Calculated properties

AlNbN2 in R-3m, No. 166; PBE; electronic density of states near the Fermi level (within about 0.2 eV): 0.228 states/eV per atom
MnCoB2 in Pmn21; PBEsol; electronic density of states near the Fermi level (within about 0.2 eV): 0.511 states/eV per atom; spin polarization ratio near the Fermi energy: -48.20 %; maximum site-projected spin moment: 1.557 μB
L12 TiZn3 in Pm-3m, No. 221; optB86b-vdW; electronic density of states near the Fermi level (within about 0.2 eV): 0.773 states/eV per atom; average Fermi velocity: 3.619 10⁵ m/s
chromium tetraboride (CrB4) in Immm, No. 71, (110) facet, film 7.3 angstroms in thickness; LDA; electronic density of states near the Fermi level (within about 0.2 eV): 0.391 states/eV per atom
CoCuAl2 in Pmn21, No. 31; PW91; electronic density of states near the Fermi level (within about 0.2 eV): 0.467 states/eV per atom
CaBi2 in Cmcm, (001) surface, 6.8 Å film; PBEsol; electronic density of states near the Fermi level (within about 0.2 eV): 0.951 states/eV per atom
CoNiSi4 in C2/m, No. 12, (001) facet, film 19.3 angstroms in thickness; LDA; electronic density of states near the Fermi level (within about 0.2 eV): 0.291 states/eV per atom
Pb2Si in Imm2, No. 44, (010) facet, film 13.9 angstroms in thickness; LDA (remark: doubtful: the cells may differ in a second way, such as a distortion that only some of them made, so their differences needn't come from the stated change); electronic density of states near the Fermi level (within about 0.2 eV): 0.328 states/eV per atom